DFT results

[rev-vdW-DF2] Zn5Sn3Se7Te (Pm): E_f = -0.40 eV/atom
[AM05] AuCo3 (Pm-3m): E_f = 0.23 eV/atom
[MACE-MPA-0 (machine-learned potential)] TiAl2PbO6 (I-42m): E_f = -2.50 eV/atom
[PET-OMat-S (machine-learned potential)] Ga5AlP6 (C222): E_f = -0.46 eV/atom
[WC] In3LuO6 (R3) (remark: doubtful: it includes the strain energy of another functional's geometry): E_f = -2.10 eV/atom
[MACE-MPA-0 (machine-learned potential)] Mg2PBr (R-3m): E_f = -0.97 eV/atom
[LDA] Cd3Se2Te (P3m1) (remark: doubtful: it includes the strain energy of another functional's geometry): E_f = -0.45 eV/atom
[r2SCAN] Ge2N2O (Imm2): E_f = -0.63 eV/atom
[RPBE] Mg4SSe3 (R3m): E_f = -1.29 eV/atom
[LAK] lead zirconate titanate 50/50 (P4mm): E_f = -2.75 eV/atom
[PET-MAD-S 1.6 (machine-learned potential)] Al5Ta (P-3m1): E_f = -0.04 eV/atom
[PBEsol] RuPtCoTi (Pmmm): E_f = -0.49 eV/atom
[PBEsol] Sc2PCl (Fmmm): E_f = -1.25 eV/atom
[PET-OMat-S (machine-learned potential)] Pd3Co3FeMn (R-3m): E_f = 0.02 eV/atom
[PBE] TlInCu2Co2 (P-6m2): E_f = 0.33 eV/atom
[MACE-MPA-0 (machine-learned potential)] CuLi2NaO2 (I4mm): E_f = -1.46 eV/atom
[LDA] Cu2AgCo (Pmm2) (remark: doubtful: it includes the strain energy of another functional's geometry): E_f = 0.28 eV/atom
[RPBE] ScBi2AlO6 (R3) (remark: doubtful: it includes the strain energy of another functional's geometry): E_f = -2.03 eV/atom
[PBEsol] Al3AgNa2O6 (C2/c): E_f = -2.33 eV/atom
[PET-OMAD-S (machine-learned potential)] Ag3Cu3In2 (Pm): E_f = 0.01 eV/atom
[r2SCAN] GeSb2Se4 (I-4m2): E_f = -0.14 eV/atom
[PBEsol] Sc2InAlO6 (R3) (remark: doubtful: it includes the strain energy of another functional's geometry): E_f = -2.97 eV/atom
[PET-MAD-S 1.6 (machine-learned potential)] Be3NF3 (Pm-3m): E_f = -2.33 eV/atom
[r2SCAN+rVV10] PtTaSe4 (P2/m) (remark: doubtful: it includes the strain energy of another functional's geometry): E_f = -0.56 eV/atom